{"compound": "Fe3PdTe8", "space_group": "C2/m", "method": "PBEsol", "calculated VBM–CBM gap [eV]": 0.00}
{"compound": "SnCa2N2", "space_group": "C2/m", "method": "PET-OMat-S (machine-learned potential)", "formation energy [eV/atom]": -0.57}